{"compound": "PdF2-type NiF2", "system": "uudd state", "method": "DFT (PBEsol)", "mean distance to the nearest neighbour [Å]": 2.011}
{"compound": "NiCo2NbSi5", "space_group": "P3m1, no. 156", "system": "ε = +1.5% along [1-100], all other strain components zero", "method": "r2SCAN meta-GGA", "mean distance to the nearest neighbour [Å]": 2.324, "shortest distance from Si to its first shell of neighbours [Å]": 2.282, "longest distance from Si to its first shell of neighbours [Å]": 2.805}
{"compound": "Ta2Ca2O7", "space_group": "Fd-3m, no. 227", "system": "biaxially strained by +2% in the (001) plane, cell otherwise fixed", "method": "HSE06 hybrid DFT", "mean distance to the nearest neighbour [Å]": 2.071, "shortest distance from Ta to its first shell of neighbours [Å]": 1.985, "longest distance from Ta to its first shell of neighbours [Å]": 1.999}
{"compound": "hawleyite (CdS)", "system": "[110], [001] shear strain component = +1.5%", "method": "HSE06 hybrid DFT", "mean distance to the nearest neighbour [Å]": 2.546, "shortest distance from Cd to its first shell of neighbours [Å]": 2.546, "longest distance from Cd to its first shell of neighbours [Å]": 2.552}
{"compound": "CdBaH4F8", "space_group": "F222, no. 22", "system": "constrained to the SrCdH4F8 lattice", "method": "HSE06 hybrid DFT", "mean distance to the nearest neighbour [Å]": 1.313, "mean distance from the Ba site to its 8 nearest neighbours [Å]": 2.590}
{"compound": "InCd2Ag3Ba3Ge6", "space_group": "F222, no. 22", "system": "[010], [100] shear strain component = +3.38%", "method": "r2SCAN meta-GGA", "mean distance to the nearest neighbour [Å]": 2.818, "shortest distance from In to its first shell of neighbours [Å]": 2.764, "longest distance from In to its first shell of neighbours [Å]": 2.815}
{"compound": "Ni3ZrGe2Si2", "space_group": "Pm, no. 6", "system": "[010], [100] shear strain component = +1.8%", "method": "r2SCAN meta-GGA", "mean distance to the nearest neighbour [Å]": 2.355, "shortest distance from Ni to its first shell of neighbours [Å]": 2.222, "longest distance from Ni to its first shell of neighbours [Å]": 2.950}
{"compound": "MgSe2", "space_group": "Pa-3, no. 205", "system": "constrained to the MgTe2 lattice", "method": "DFT (PBEsol)", "mean distance to the nearest neighbour [Å]": 2.611, "mean distance from the Se site to its 4 nearest neighbours [Å]": 2.835}
{"compound": "BiAs7S12", "space_group": "Pm, no. 6", "system": "biaxially strained by +1.6% in the (010) plane, cell otherwise fixed", "method": "r²SCAN+D3(BJ)", "mean distance to the nearest neighbour [Å]": 2.313, "shortest distance from As to its first shell of neighbours [Å]": 2.248, "longest distance from As to its first shell of neighbours [Å]": 2.669}
{"compound": "PtBaN", "space_group": "P42/mmc, no. 131", "system": "[100], [001] shear strain component = +4.5%", "method": "r2SCAN meta-GGA", "mean distance to the nearest neighbour [Å]": 2.227, "shortest distance from N to its first shell of neighbours [Å]": 1.931, "longest distance from N to its first shell of neighbours [Å]": 1.931}
{"compound": "SnAgZr", "space_group": "I4/mmm, no. 139", "system": "constrained to the ZrAgGe lattice", "method": "r2SCAN meta-GGA", "mean distance to the nearest neighbour [Å]": 2.777, "mean distance from the Sn site to its 9 nearest neighbours [Å]": 2.793}
{"compound": "CdHf4C3", "space_group": "P63/mmc, no. 194", "system": "constrained to the Ti4CdC3 lattice", "method": "r2SCAN meta-GGA", "mean distance to the nearest neighbour [Å]": 2.247, "mean distance from the Hf site to its first shell of neighbours [Å]": 2.192}
{"compound": "Ir2Pd3PtFe2", "space_group": "Pmmm, no. 47", "system": "constrained to the Fe2PtPd3Ni2 lattice", "method": "r2SCAN meta-GGA", "mean distance to the nearest neighbour [Å]": 2.645, "mean distance from the Ir site to its 12 nearest neighbours [Å]": 2.664}
{"compound": "TiSc2SrO6", "space_group": "P4/mmm, no. 123", "system": "constrained to the SrSc2HfO6 lattice", "method": "HSE06 hybrid DFT", "mean distance to the nearest neighbour [Å]": 2.119, "mean distance from the Ti site to its 12 nearest neighbours [Å]": 2.602}
{"compound": "L12 Pt3Ti", "system": "ε = -3% along [110], all other strain components zero", "method": "r2SCAN meta-GGA", "mean distance to the nearest neighbour [Å]": 2.692, "shortest distance from Pt to its first shell of neighbours [Å]": 2.692, "longest distance from Pt to its first shell of neighbours [Å]": 2.775}
{"compound": "Au7Ta5", "space_group": "C2/m, no. 12", "system": "constrained to the V5Au7 lattice", "method": "r2SCAN meta-GGA", "mean distance to the nearest neighbour [Å]": 2.812, "mean distance from the Ta site to its 12 nearest neighbours [Å]": 2.848}
{"compound": "PdS2O5", "space_group": "C2/c, no. 15", "system": "biaxially strained by +2.4% in the (010) plane, cell otherwise fixed", "method": "rev-vdW-DF2", "mean distance to the nearest neighbour [Å]": 1.605, "shortest distance from S to its first shell of neighbours [Å]": 1.517, "longest distance from S to its first shell of neighbours [Å]": 1.702}
{"compound": "CuInTe2", "space_group": "Pmn21", "system": "+3% biaxial strain in the (001) plane, other dimensions held", "method": "r2SCAN meta-GGA", "mean distance to the nearest neighbour [Å]": 2.691, "shortest distance from Cu to its first shell of neighbours [Å]": 2.623, "longest distance from Cu to its first shell of neighbours [Å]": 2.727}
{"compound": "GaMnCuS3", "space_group": "P1, no. 1", "system": "90° spiral spin structure", "method": "DFT (PBEsol)", "mean distance to the nearest neighbour [Å]": 2.276}
{"compound": "PdIn", "space_group": "Pm-3m", "system": "+3.6% biaxial strain in the (110) plane, other dimensions held", "method": "r2SCAN meta-GGA", "mean distance to the nearest neighbour [Å]": 2.868, "shortest distance from In to its first shell of neighbours [Å]": 2.868, "longest distance from In to its first shell of neighbours [Å]": 2.935}
{"compound": "TaTiPt2", "space_group": "P4/mmm", "system": "on the lattice of TaTiRu2", "method": "r2SCAN meta-GGA", "mean distance to the nearest neighbour [Å]": 2.699, "mean distance from the Pt site to its 8 nearest neighbours [Å]": 2.699}
{"compound": "Sn2SiPTe2", "space_group": "P-4m2, no. 115", "system": "constrained to the Ti2SiPTe2 lattice", "method": "r²SCAN+rVV10", "mean distance to the nearest neighbour [Å]": 2.744, "mean distance from the Sn site to its 8 nearest neighbours [Å]": 2.872}
{"compound": "NbHfF6", "space_group": "Fm-3m, no. 225", "method": "r2SCAN meta-GGA", "remark": "doubtful", "mean distance to the nearest neighbour [Å]": 2.026, "mean distance from the Hf site to its 6 nearest neighbours [Å]": 2.011}
{"compound": "Ga3Zn3Cd2", "space_group": "R32, no. 155", "system": "biaxially strained by +3% in the (0001) plane, cell otherwise fixed", "method": "r2SCAN meta-GGA", "mean distance to the nearest neighbour [Å]": 2.740, "shortest distance from Ga to its first shell of neighbours [Å]": 2.670, "longest distance from Ga to its first shell of neighbours [Å]": 3.360}
{"compound": "HfGeO4", "space_group": "Cmmm, no. 65", "system": "biaxially strained by -3.6% in the (100) plane, cell otherwise fixed", "method": "HSE06 hybrid DFT", "mean distance to the nearest neighbour [Å]": 1.891, "shortest distance from O to its first shell of neighbours [Å]": 1.859, "longest distance from O to its first shell of neighbours [Å]": 2.013}
{"compound": "Pt2Sn2TaSe10", "space_group": "P-3m1, no. 164", "system": "ε = +1.6% along [1-100], all other strain components zero", "method": "r²SCAN+D3(BJ)", "mean distance to the nearest neighbour [Å]": 2.608, "shortest distance from Sn to its first shell of neighbours [Å]": 2.686, "longest distance from Sn to its first shell of neighbours [Å]": 2.705}
{"compound": "ordered Mo0.5W0.5Pt2", "space_group": "C2/m, no. 12", "system": "biaxially strained by +1.6% in the (100) plane, cell otherwise fixed", "method": "r2SCAN meta-GGA", "mean distance to the nearest neighbour [Å]": 2.758, "shortest distance from Pt to its first shell of neighbours [Å]": 2.741, "longest distance from Pt to its first shell of neighbours [Å]": 2.864}
{"compound": "KNaThCl6", "space_group": "Cm", "system": "on the lattice of KNaPuCl6", "method": "DFT (PBEsol)", "mean distance to the nearest neighbour [Å]": 2.707, "mean distance from the Th site to its 6 nearest neighbours [Å]": 2.661}
{"compound": "Pb4Si7C", "space_group": "Pm, no. 6", "system": "constrained to the Sn4Si7C lattice", "method": "r2SCAN meta-GGA", "mean distance to the nearest neighbour [Å]": 2.312, "mean distance from the Pb site to its 4 nearest neighbours [Å]": 2.651}
{"compound": "K3TeO3F3", "space_group": "R3", "method": "r2SCAN meta-GGA", "remark": "doubtful: two programs disagree under PBEsol", "mean distance to the nearest neighbour [Å]": 2.145, "lattice constant c [Å]": 15.02}
{"compound": "Al2Ni4IrRuC", "space_group": "P4/mmm, no. 123", "system": "ε = +3.6% along [110], all other strain components zero", "method": "r2SCAN meta-GGA", "mean distance to the nearest neighbour [Å]": 2.203, "shortest distance from Ir to its first shell of neighbours [Å]": 1.993, "longest distance from Ir to its first shell of neighbours [Å]": 1.993}
{"compound": "Pb5HgSe6", "space_group": "C2/m", "system": "+1.5% biaxial strain in the (001) plane, other dimensions held", "method": "HSE06 hybrid DFT", "mean distance to the nearest neighbour [Å]": 2.964, "shortest distance from Pb to its first shell of neighbours [Å]": 2.983, "longest distance from Pb to its first shell of neighbours [Å]": 3.293}